- hydrogen-passivated silicon (110) surface, reaction GeCl2(g) + H* → GeHCl2* (insertion in a surface bond) at a surface Si atom, 1.25 nm² cell: ωB97M-V//r2SCAN+rVV10 (remark: not checked against measurements) adsorption energy of the reactant before it reacts (negative values mean binding) -0.46 eV, overall reaction energy, from the separated reactants to the product -0.82 eV
- CuAu-I Ga0.5Al0.5As, molybdenum replacing aluminum, an ordered alloy: r2SCAN with HSE06 band edges (remark: such peaks were too low in GaN) Eem (radiative h⁺ capture, initial charge 0) 0.96 eV
- loss of O⁻ from SbOBr3 on gas-phase electron attachment to leave neutral SbBr3: r2SCAN-D4//ωB97X-D3(BJ) (remark: not checked against measurements) thermodynamic threshold (T = 0 K) 1.00 eV
- amorphous InGaZnO4 cooled from the melt at 3 K/ps, O atom (bonded to 1 In, 1 Ga and 1 Zn; 3.05 Å from the defect) at an O vacancy holding one H (charge -1; as H on metal; the missing O was bonded to 2 Ga and 1 Zn; nearest metals Zn at 1.4 Å, Ga at 1.4 Å, Ga at 2.0 Å, Zn at 3.4 Å and Zn at 3.7 Å): DFT-r2SCAN (remark: such values missed their lab check; a learned potential made the glass; it may ionize in a larger cell; metals trap two of the electrons, and in HSE06 such forms are almost never as stable as charge +1) ¹⁷O quadrupolar coupling constant C_Q 3.38 MHz, EFG tensor asymmetry 0.62